First-principles data

We ran r2SCAN on r2SCAN+rVV10 geometries on a surface O atom (bonded to H and Si, and to Mo of the adsorbate; donating an H bond to O; 0.2 Å above the adsorbate-free surface's top heavy atom) beside intact adsorbed MoOCl4 on α-SiO2(0001) (quartz) with 9.7 geminal Si–OH groups per nm² (areal coverage of 0.70 per square nanometer) and found that its ground-state q_Bader(O) is -1.49 e and its Q_Bader of O (final state, incl. core-hole charge) is -0.91 e.
We ran r2SCAN on r2SCAN+rVV10 geometries on an O atom (bonded to Ru, and to Hf of the surface) of intact adsorbed RuO4 on fluorinated monoclinic HfO2(-111) surface (18.3 F/nm²) (areal coverage of 0.76 per square nanometer) (remark: the surface is metastable, as it has a lower form; a bond of the surface opens; less sure, as electrons probably drifted into a level that the hole pulls down) and found that its Q_Bader of O (final state, incl. core-hole charge) is -0.50 e and its Bader electron gain ΔN of the adsorbate in response to core ionization (overestimates the transferred charge) is 0.17.